Simulation summary

At the r2SCAN meta-GGA level, P replacing Ge (P_{Ge}) in α-quartz GeO2 (P3_121) (charge +1, C2 symmetry, local vibrational mode: the highest of 9) shows a mode kinetic energy fraction on the defect P of 0.34, a highest single-atom kinetic energy fraction of the mode among 4 O neighbors at 1.54 Å from the defect P atom of 0.24, a mode kinetic energy fraction on O at 1.54 Å from the defect P atom (2nd highest value among 4 such neighbors) of 0.22, a fraction of the mode's kinetic energy on an O atom 1.54 Å from the defect's P (3rd largest fraction among 4 such atoms) of 0.06, a fraction of the mode's kinetic energy on one O atom 1.54 Å from the defect P (4th largest among 4 such O atoms) of 0.05 and an angle of the mode eigenvector to the crystallographic c axis at the defect's phosphorus atom of 38 °. According to HSE06 hybrid DFT, a substitutional W dopant (W_{Ge}) in Ge (at the measured lattice, charge -1, spin 1/2, about D2d symmetry, nucleus: Ge with 1 W at 2.45 Å and 3 Ge at 2.45 to 2.46 Å, 2.45 Å from the atom with the most spin, mean of 4 alike) (remark: the isotropic part lacks core polarization) has a ⁷³Ge hyperfine principal value A_1 (ordered by increasing magnitude) of 18.6 MHz, a principal HFCC A(⁷³Ge), intermediate in magnitude of 18.8 MHz and a ⁷³Ge principal hyperfine coupling constant (largest in magnitude) of 20.0 MHz. According to r2SCAN+rVV10, the band of the antisymmetric Ge-H stretch of GeH3 bonded to Ge (2 modes per cell) at the reacting site after the step Ge2H6(g) → Ge2H5* + H* (at the two atoms of one dimer (bare Si and bare Si)) on otherwise H-covered Si(001)-2×1 (2.4 nm² cell) (remark: the product may have lower forms) has an average length of the bonds undergoing the stretching vibration of 1.528 Å and a Cartesian harmonic force constant k coupling the two atoms along their bond of 15.8 eV/Å². According to HSE06 hybrid DFT, a defect pair of Lu replacing Hf and Sn replacing Hf (Lu_{Hf}–Sn_{Hf}) in m-HfO2 (charge +1, spin 1, about C1 symmetry, nucleus: O with 1 Sn at 2.01 Å, 1 Hf at 2.10 Å, 1 O at 2.26 Å and 1 Lu at 2.38 Å, 2.98 Å from the atom with the most spin) has a PAW-sphere p spin population of the atom of 0.305 electrons. According to r2SCAN+rVV10 on rescaled r2SCAN geometries, the bound S–vacancy pair, with the vacancy on the Al site, in PtAl2 (Fm-3m) (S next to 4 Pt and 6 Al) (remark: not checked against measurements; the lowest interstitial has a host atom off its site, which may take a high barrier to reach; in the undisturbed crystal it would dissolve less, bind to vacancies much more strongly and perhaps move faster) has a vacancy trapping energy of interstitial sulfur neglecting zero-point energy (positive when trapping is favorable) of 0.73 eV and a vacancy trap binding energy for the sulfur interstitial (attraction positive, r2SCAN ZPVE included) of 0.72 eV. At the r2SCAN meta-GGA level, an In atom (with a share of the trapped electrons; neighbours O at 2.18, 2.20, 2.27 and 2.34 Å; nearest metal Zn at 2.80 Å; 4.44 Å from the defect) at interstitial H (charge -1; as a hydroxyl; nearest metals Zn at 2.3 Å, Zn at 2.3 Å, Zn at 2.5 Å, Zn at 2.6 Å and Zn at 2.8 Å) in amorphous mixed oxide of indium, gallium and zinc in the atomic proportions 2:1:3 (remark: a learned potential made the glass; metals trap two of the electrons, and in HSE06 such forms are almost never as stable as charge +1; includes a lasting rearrangement of the glass) shows a gain ΔN_s in sphere-integrated s-state occupation, referenced to the same atom in the defect-free system of 0.14. According to r2SCAN with HSE06 band edges, Sb replacing Ba (Sb_{Ba}) in rhombohedral BaTiO3 (R3m) (remark: the host's gap is unsure) has a trap level E_t − E_v (3+/+) of 0.92 eV and a trap depth E_c − E_t (3+/+) of 3.04 eV. According to HSE06 on r2SCAN geometries, a Ga atom (bonded to 4 O; 2.56 Å from the defect) at an O vacancy (charge +2; the missing O was bonded to 2 In and 1 Ga; nearest metals Ga at 2.3 Å, In at 2.5 Å, In at 2.5 Å, Ga at 2.6 Å and In at 2.9 Å) in amorphous In-Ga oxide (In:Ga = 3:1) (remark: such values missed their lab check; a learned potential made the glass) has a ⁷¹Ga NMR quadrupolar coupling parameter C_Q of 23.2 MHz. According to r2SCAN meta-GGA, an O atom (bonded to 2 Ga and 1 Zn; 3.93 Å from the defect) at an O vacancy (charge 0; the missing O was bonded to 1 Ga and 3 Zn; nearest metals Zn at 1.6 Å, Zn at 1.6 Å, Zn at 1.9 Å, Ga at 2.2 Å and Ga at 3.2 Å) in a-Ga-Zn-O (cation ratio Ga:Zn = 1:1) (remark: not checked against measurements; a learned potential made the glass; with the core hole its sign may differ) has an initial-state ΔBE(O 1s) vs. the O mean in the defect-free film of -0.18 eV and an initial-state chemical shift of the O 1s XPS binding energy from the same atom's defect-free value of 0.11 eV. At the r2SCAN on HSE06 geometries level, a defect pair of Al replacing Ga and Fe replacing Ga (Al_{Ga}–Fe_{Ga}) in GaN (charge 0, spin 5/2, about C1 symmetry, nucleus: Al with 4 N at 1.89 to 1.91 Å, part of the defect, 3.18 Å from the atom with the most spin) shows a quadrupole coupling constant C_Q(²⁷Al) of 0.81 MHz and a spin density integrated over the atom's Voronoi cell of 0.011 electrons. According to HISS, O_i near the a-HfO2/a-In2O3 interface (3.4 Å into the amorphous HfO2 from interface 2, bonded to 3 Hf + 1 O at charge 0, bonded to 3 Hf at charge -2) (remark: one site in one model; one charge is only metastable; the same calculation in HSE06 missed its lab check) has a 0/-1 CTL referenced to the VBM of amorphous In2O3 of 3.18 eV. According to HSE06 hybrid DFT, a defect pair of Cl replacing O and Nb replacing Zr (Cl_{O}–Nb_{Zr}) in baddeleyite (ZrO2) (charge -1, spin 1/2, on the O site with 3 Zr at a mean 2.09 Å, about C1 symmetry, nucleus: Zr with 6 O at 2.03 to 2.26 Å and 1 Cl at 2.61 Å, 3.62 Å from the atom with the most spin) (remark: hardly checked against measurements for such a metal; the isotropic part lacks core polarization) has a b(⁹¹Zr) (axial hf coupling, A∥ = a + 2b) of -0.86 MHz.